Computed values

GGA-PBEsol run on Ru2Co2Ni5 in C2/m, on the lattice of Fe2Co2Ni5 finished: magnetic moment = 0.45 Bohr magnetons per atom
r²SCAN+SOC run on L12 PtCo3 finished: magnetic moment = 1.56 Bohr magnetons per atom
r²SCAN run on Ni3CoPt4 in C2/m finished: magnetic moment = 0.78 Bohr magnetons per atom
GGA-PBEsol run on Mn3B4 in Immm, -2.4% biaxial strain in the (100) plane, other dimensions held finished: magnetic moment = 0.56 Bohr magnetons per atom
GGA-PBEsol run on Cr2VNb2N5 in P-1, P-1 order (remark: doubtful: the cells may be in different spin or electronic states, so their differences needn't come from the stated change) finished: magnetic moment = 0.28 Bohr magnetons per atom
GGA-PBEsol run on CrBiS2 in C2/m (remark: doubtful: it relaxed to a cell whose proportions differ from the given one's by over 8%) finished: magnetic moment = 0.00 Bohr magnetons per atom
SOGGA run on CoIn4Cu5 in P3m1 finished: magnetic moment = 0.13 Bohr magnetons per atom
GGA-PBEsol run on MgMnCu4Al2 in P4/mmm, on the lattice of MgMnCu4Zn2 finished: magnetic moment = 0.00 Bohr magnetons per atom
SCAN0 run on CsRb2MnO4 in I-42m finished: magnetic moment = 0.25 Bohr magnetons per atom
HSE run on Rb2NaFeBr6 in Fm-3m (remark: not the ground state) finished: magnetic moment = 0.50 Bohr magnetons per atom
PBEsol+SOC run on MnCoSi in I4mm finished: magnetic moment = 0.74 Bohr magnetons per atom
WC run on Fe2Cu3Ge in P63/mmc finished: magnetic moment = 0.84 Bohr magnetons per atom